First-principles data

According to r2SCAN, the (112̄0) face of CoPt (#166) (film thickness 5.3 Å) (remark: doubtful: it includes the strain energy of another functional's geometry) has a specific surface energy of 2.04 J m-2.
According to r2SCAN, the (112̄0) face of gallium(III) sulfide (#148) (film thickness 6.2 Å) (remark: doubtful: the cells may differ in a second way, such as a distortion that only some of them made, so their differences needn't come from the stated change) has a specific surface energy of 0.00 J m-2.
At the SevenNet-0 (machine-learned potential) level, the (11-20) surface of GaAlN2 (P3m1) (7.9 Å film) shows a specific surface energy of 1.91 J m-2.
At the LDA level, the (010) surface of ScVSi2 (Pmc21) (5.0 Å film) (remark: doubtful: it includes the strain energy of another functional's geometry) shows a specific surface energy of 2.24 J m-2.
At the PBEsol level, the (0001) surface of beta-Ge3N4 (P63/m) (6.2 Å film) shows a specific surface energy of 2.08 J m-2.
According to PBE, the (010) face of PbSiGe₂ (#8) (film thickness 4.2 Å) has a specific surface energy of 0.55 J m-2.
At the PBEsol level, the (100) face of PdNiSi₂ (#31) (film thickness 5.1 Å) shows a specific surface energy of 1.72 J m-2.
According to PBE, the (110) surface of Ti2HgSn (Pmmm) (4.8 Å film) (remark: doubtful: it includes the strain energy of another functional's geometry) has a specific surface energy of 0.92 J m-2.
At the PET-OMAD-S (machine-learned potential) level, the (112̄0) face of VNiF (#160) (film thickness 6.6 Å) shows a specific surface energy of 1.49 J m-2.
According to CHGNet 0.3.0 (machine-learned potential), the (110) face of NiCuO₄ (#74) (film thickness 7.9 Å) has a specific surface energy of 0.53 J m-2.
According to SevenNet-l3i5 (machine-learned potential), the (110) face of cubic boron phosphide (film thickness 11.2 Å) has a specific surface energy of 1.56 J m-2.
According to PET-OMat-S (machine-learned potential), the (100) surface of TiPtSi2 (Pmn21) (6.0 Å film) has a specific surface energy of 1.11 J m-2.
At the revTPSS level, the (100) face of InAl₂PAs₂ (#119) (film thickness 4.1 Å) (remark: doubtful: it includes the strain energy of another functional's geometry) shows a specific surface energy of 0.57 J m-2.
According to PBE, the (100) face of Si₂CN₄ (#41) (film thickness 11.1 Å) has a specific surface energy of 1.21 J m-2.
According to r2SCAN, the (001) face of NiNbO₄ (#13) (film thickness 9.9 Å) has a specific surface energy of 1.19 J m-2.
At the r2SCAN level, the (010) face of ordered SnS₀.₅Te₀.₅ (#8) (film thickness 8.5 Å) (remark: doubtful: it includes the strain energy of another functional's geometry) shows a specific surface energy of 0.13 J m-2.